DFT results

Task: estimate the PET-MAD-S 1.6 (machine-learned potential) result for CaZnSn in No. 216.
Answer: lowest optical-branch frequency at the BZ center (negative for an imaginary mode) 144.8 1/cm

Q: What does DFT-PBEsol give for In5N2PAs2 in No. 44?
A: The lowest optical-branch frequency at the BZ center (negative for an imaginary mode) is 45.35 1/cm.

Task: estimate the PET-OMAD-S (machine-learned potential) result for Sc5Rh4Sn in P4/mmm.
Answer: lowest optical-branch frequency at the BZ center (negative for an imaginary mode) 46.33 1/cm

Task: estimate the DFT-PBEsol result for VNbO4 in No. 13.
Answer: lowest optical-branch frequency at the BZ center (negative for an imaginary mode) 61.84 1/cm

Task: estimate the PET-MAD-S 1.6 (machine-learned potential) result for ordered Ga0.5Al0.5As0.25Sb0.75 in No. 8.
Answer: lowest optical-branch frequency at the BZ center (negative for an imaginary mode) 48.64 1/cm

Task: estimate the PET-MAD-S 1.6+D3(BJ) (machine-learned potential) result for FrKCl2 in No. 166.
Answer: lowest optical-branch frequency at the BZ center (negative for an imaginary mode) 49.58 1/cm

Task: estimate the PET-OMat-S (machine-learned potential) result for BaCaFeN2 in No. 12 (remark: not the ground state).
Answer: lowest optical-branch frequency at the BZ center (negative for an imaginary mode) 82.25 1/cm

Task: estimate the SevenNet-l3i5+D3(BJ) (machine-learned potential) result for Li2PdBr6 in No. 162.
Answer: lowest optical-branch frequency at the BZ center (negative for an imaginary mode) 51.29 1/cm

Task: estimate the DFT-PBEsol result for WRuNiSi3 in R3m.
Answer: lowest optical-branch frequency at the BZ center (negative for an imaginary mode) 94.56 1/cm

Task: estimate the DFT-PBEsol result for Y2ZnAl in No. 123.
Answer: lowest optical-branch frequency at the BZ center (negative for an imaginary mode) 117.0 1/cm

Q: What does SevenNet-l3i5 (machine-learned potential) give for Sc4RhNi2 in No. 166?
A: The lowest optical-branch frequency at the BZ center (negative for an imaginary mode) is 64.90 1/cm.

Q: What does PET-OMAD-S (machine-learned potential) give for Sn3Ge2Si in Cm?
A: The lowest optical-branch frequency at the BZ center (negative for an imaginary mode) is 49.31 1/cm.

Task: estimate the rVV10 result for TiSnPtS6 in Cm.
Answer: lowest optical-branch frequency at the BZ center (negative for an imaginary mode) -61.10 1/cm

Task: estimate the DFT-PBEsol result for LaCoIrGe2 in No. 119.
Answer: lowest optical-branch frequency at the BZ center (negative for an imaginary mode) 112.0 1/cm

Q: What does EAM (force field) give for Ta2Ni3Al in No. 194?
A: The lowest optical-branch frequency at the BZ center (negative for an imaginary mode) is 45.45 1/cm.

Q: What does DFT-PBEsol give for ordered Ga0.2Al0.8As0.4Sb0.6 in No. 119?
A: The lowest optical-branch frequency at the BZ center (negative for an imaginary mode) is 50.28 1/cm.